At the GW (G₀W₀@PBEsol) level, beta-CuBr (space group P6₃mc) shows a calculated E_g^dir of 1.275 eV. In the lab, CuBr (zinc blende, F-43m) shows a band gap of 2.91 eV (300 K). At the PW91 level, a 2D sheet of ordered Hf₀.₅Zr₀.₅O₂ shows a conduction band minimum below the vacuum level of 3.7 eV. At the PBE+D3(BJ) level, WTiS₂Se₂ (space group P3m1) (remark: doubtful) shows a near-Fermi-level density of states (DOS, window half-width ≈ 0.2 eV) of 0.198 states/eV per atom. According to HSEsol, a 2D sheet of HfSnSe₄ (remark: doubtful: the step to a band edge, which was taken from another method's bands, may not hold here) has a calculated band-gap energy of 0.0 eV. According to PBEsol+SOC, Rb₃Sr (space group Pm3̄m) has a near-Fermi-level density of states (DOS, window half-width ≈ 0.2 eV) of 1.102 states/eV per atom and a Fermi-surface average of v_F of 4.665 10⁵ m/s. According to DFT-PBEsol, rock-salt GaAs has a density ρ of 6.431 g cm⁻³, a ⟨d_NN⟩ of 2.653 Å, an a-axis length of 5.306 Å and a shortest Ga–X distance (X any atom) of 2.653 Å. Experimentally, GaAs (F-43m) has a density of 5.32 g/cm³ (semi-insulating). According to DFT-PBE, Mg₂PCl (space group P3m1) (remark: without LO-TO splitting) has an ω_max(Γ) of 339 1/cm. According to HSE06@PBE, KGeI3 (space group R3m) has a calculated E_g^dir of 1.395 eV. At the PBE+D3(BJ) level, TaMoSe₄ (space group P6̄m2) (ε_biax = +1% in the (0001) plane) shows a strain perpendicular to the (0001) plane of -0.761 %. According to DFT-PBEsol, cubic SrSnO3 (space group Pm-3m) (-1% uniaxial strain along [001]) has a calculated band-gap energy of 0.9 eV. As measured, unstrained SrSnO3 (Pnma) has a band gap of 4.0 eV (approximate value). At the DFT-PBE level, CaTi2SnO6 (space group Fm-3m) shows a volume per atom of 12 Å³/atom. At the DFT-PBEsol level, Co₂Ag₃Cu (space group P2/m) (4.5 GPa) shows a near-Fermi-level density of states (DOS, window half-width ≈ 0.2 eV) of 0.919 states/eV per atom, a spin polarization ratio near the Fermi energy of -67.39 % and a maximum atom-resolved spin moment of 1.682 Bohr magnetons.